crystal & space group & theory & shortest Ta–X distance (X in the first shell) [angstrom] & longest Ta bond length in the first coordination shell [angstrom] \\
\hline
Ti$_2$TaNbCo$_4$Al$_4$ & Cm & DFT-r2SCAN & 2.625 & 2.930 \\